transition-state theory on r2SCAN+rVV10 run on Ge(111), with one H on each top Ge atom, etch step (*Ge)GeH2(OH) + HF(g) → *GeH + GeH2F(OH)(g) (HF breaking the last Ge-Ge back bond), 1.25 nm² cell (remark: this method missed its lab check on barriers) finished: log10 of the rate of crossing the barrier in s⁻¹ (from the gas at 1 Torr, per free site, 25 °C) = -19.4, log10 of the rate of crossing the barrier in s⁻¹ (from the gas at 1 Torr, per free site, 250 °C) = -9.9, log10 of the rate of crossing the barrier in s⁻¹ (from the gas at 1 Torr, per free site, 600 °C) = -4.7, log10 of the rate constant of crossing the barrier in s⁻¹ (from the adsorbed state, 25 °C) = -18.4, log10 of the rate constant of crossing the barrier in s⁻¹ (from the adsorbed state, 250 °C) = -5.2, log10 of the rate constant of crossing the barrier in s⁻¹ (from the adsorbed state, 600 °C) = 1.8
transition-state theory on rev-vdW-DF2//r2SCAN+rVV10 run on OH-terminated α-cristobalite SiO₂(101) with 4.9 OH nm⁻² as single silanols, reaction O-TaCl2(OH)2* + H2O → O-TaCl(OH)3* + HCl (co-reactant's ligand exchange; following O-H* + TaCl5 → O-TaCl4* + HCl and then O-TaCl4* + H2O → O-TaCl3(OH)* + HCl and then O-TaCl3(OH)* + H2O → O-TaCl2(OH)2* + HCl; the grafted Ta is bonded to one O and one OH of the surface), 1.63 nm² cell (remark: r2SCAN+rVV10 missed its lab check on barriers; the products lie above the transition state; the saddle may be that of another motion) finished: log10 of the rate of crossing the barrier in s⁻¹ (from the gas at 1 Torr, per free site, 100 °C) = 1.7, log10 of the rate of crossing the barrier in s⁻¹ (from the gas at 1 Torr, per free site, 200 °C) = 1.8, log10 of the rate of crossing the barrier in s⁻¹ (from the gas at 1 Torr, per free site, 300 °C) = 1.9, log10 of the rate of crossing the barrier in s⁻¹ (from the gas at 1 Torr, per free site, 400 °C) = 1.9, log10 of the rate constant of crossing the barrier in s⁻¹ (from the adsorbed state, 100 °C) = 3.2, log10 of the rate constant of crossing the barrier in s⁻¹ (from the adsorbed state, 200 °C) = 5.3